Computed values

gallium orthoarsenate in P2₁/c, no. 14 by PBEsol0 => calculated direct gap Eg,dir 3.727 eV
Rb₃AlF₆ in I4/m, no. 87 by GW (G₀W₀@HSE06) => calculated direct gap Eg,dir 10.76 eV
Sc₄Ta₂O₁₁ in P1̄, no. 2 by DFT-r2SCAN => calculated direct gap Eg,dir 4.166 eV
ScInGa₂O₆ in Imm2, no. 44 by r2SCANh => calculated direct gap Eg,dir 4.017 eV
Ca₂HfTiO₆ in I4/m, no. 87, uniaxial strain ∥ [100]: +2.4% by DFT-HSE06 => calculated direct gap Eg,dir 4.490 eV, strain-induced change in total energy 4.547 meV atom⁻¹, stress along the uniaxial loading direction (positive for tension) 5.324 GPa
NaBiAg2Cl6 in R3, at 6 GPa by DFT-HSE06 => calculated direct gap Eg,dir 4.357 eV, hole effective mass (harmonic mean over directions) 2.603 mₑ
YGaSe₃ in Pnma, no. 62 by DFT-PBEsol => calculated direct gap Eg,dir 0.695 eV
Al₃N₂As in I4̄m2, no. 119, +1.5% isotropic strain within the (001) plane by HSEsol => calculated direct gap Eg,dir 1.050 eV
Sr4GeSeI2 in P2/m by DFT-HSE06 => calculated direct gap Eg,dir 0.670 eV, median energy of optical transitions 4.033 eV
AcCd₂BiO₆ in R3, no. 146, -1.2% isotropic strain within the (0001) plane by DFT-HSE06 => calculated direct gap Eg,dir 2.450 eV, hole effective mass (harmonic mean over directions) 2.686 mₑ, strain-induced change in total energy 3.285 meV atom⁻¹, average in-plane stress (tensile positive) -2.789 GPa
Ga2STe2 in Imm2, +1.5% biaxial strain in the (100) plane, other dimensions held by DFT-HSE06 => calculated direct gap Eg,dir 2.364 eV, strain-induced change in total energy 2.260 meV atom⁻¹, average in-plane stress (tensile positive) 0.921 GPa
ScSiSe3 in R-3 by GLLB-SC => calculated direct gap Eg,dir 2.590 eV